| Compound | Space group | Case | Theory | Remark | Result | lab value |
|---|---|---|---|---|---|---|
| rhombohedral titanium ruthenium aluminum carbide Ti₅RuAlC₃ | R3m, No. 160 | Si incorporated on the C sublattice (SiC) (site 3 of 3), substituted fraction x = 1/12 | DFT (r2SCAN) | - | lattice constant a 3.072 Å; lattice constant c 47.51 Å; mean distance from the doped site to its 6 nearest neighbours 2.315 Å; change in volume per atom 2.598 % | - |
| monoclinic rubidium barium oxide Rb₂BaO₂ | C2/m, No. 12 | Y incorporated on the Ba sublattice (YBa), substituted fraction x = 1/7 | DFT (PBEsol) | - | lattice constant a 6.742 Å; lattice constant b 3.891 Å; lattice constant c 11.60 Å; mean distance from the doped site to its 6 nearest neighbours 2.361 Å; change in volume per atom 7.785 % | - |
| trigonal ditantalum nitride | P3̄1m, No. 162 | - | DFT (r2SCAN) | - | lattice constant a 5.298 Å; lattice constant c 4.936 Å | a = 5.285, c = 4.919 Å (β) |
| Ni3Au5 | Cmmm | - | DFT (r2SCAN) | - | lattice constant a 7.385 Å; lattice constant b 8.154 Å; lattice constant c 3.985 Å | - |
| rhombohedral TiTaCN | R3m, No. 160 | - | DFT (r2SCAN) | - | lattice constant a 3.085 Å; lattice constant c 15.20 Å | - |
| Sr2CaRuO6 | P21/c | Ir substituting for Ru, 1 in 4 | DFT (r2SCAN) | - | lattice constant a 5.740 Å; lattice constant b 5.841 Å; lattice constant c 9.941 Å; mean distance from the doped site to its 6 nearest neighbours 1.923 Å; change in volume per atom 0.289 % | - |
| CaRuNiSi2 | I-4m2 | Na substituting for Ca, 1 in 5 | DFT (r2SCAN) | - | lattice constant a 3.966 Å; lattice constant c 10.05 Å; mean distance from the doped site to its 16 nearest neighbours 3.141 Å; change in volume per atom -0.561 % | - |
| rhombohedral Na₂CaGeBr₆ | R3, No. 146 | Te incorporated on the Br sublattice (TeBr) (site 1 of 2), substituted fraction x = 1/18 | hybrid DFT (HSE06) | - | lattice constant a 7.373 Å; lattice constant c 19.82 Å; mean distance from the doped site to its 4 nearest neighbours 3.143 Å; change in volume per atom 1.581 % | - |
| ringwoodite (magnesium orthosilicate) | - | - | hybrid DFT (HSE06) | - | lattice constant a 8.060 Å | a = 8.065 Å (γ, spinel type (ringwoodite), single crystal) |
| WMo4S4Se6 | - | sheet | DFT (PBEsol) | - | lattice constant a 3.218 Å; lattice constant b 27.82 Å; height between the outermost atoms 3.505 Å | - |
| monoclinic scandium iron carbide Sc₂FeC₂ | C2/m, No. 12 | - | DFT (r2SCAN) | - | lattice constant a 10.26 Å; lattice constant b 4.676 Å; lattice constant c 6.294 Å; density 4.257 g/cm³; mean distance to the nearest neighbour 2.017 Å; β of the conventional cell 118.7 ° | - |
| VPt3 | P63/mmc | - | DFT (r2SCAN) | - | lattice constant a 5.504 Å; lattice constant c 4.491 Å | - |
| β-bismuth tantalate | - | Nb incorporated on the Ta sublattice (NbTa) (site 1 of 2), substituted fraction x = 1/4 | hybrid DFT (HSE06) | - | lattice constant a 5.570 Å; lattice constant b 7.689 Å; lattice constant c 7.861 Å; mean distance from the doped site to its 6 nearest neighbours 1.990 Å; change in volume per atom 0.171 % | - |
| tetragonal intermetallic TiIrRhIn | I4̄m2, No. 119 | Nb incorporated on the Ti sublattice (NbTi), substituted fraction x = 1/8 | DFT (r2SCAN) | - | lattice constant a 4.207 Å; lattice constant c 7.077 Å; mean distance from the doped site to its 12 nearest neighbours 2.833 Å; change in volume per atom 0.513 % | - |
| tetragonal intermetallic Sc₁₂ZrIn₃ | P4/mmm, No. 123 | - | DFT (r2SCAN) | - | lattice constant a 4.521 Å; lattice constant c 18.38 Å | - |
| orthorhombic intermetallic VPt₂Pd₆ | Fmmm, No. 69 | Ni incorporated on the Pt sublattice (Ni_Pt), substituted fraction x = 1/6 | DFT (r2SCAN) | doubtful | lattice constant a 3.874 Å; lattice constant b 11.57 Å; lattice constant c 11.72 Å; mean distance from the doped site to its 12 nearest neighbours 2.709 Å; change in volume per atom -0.750 % | - |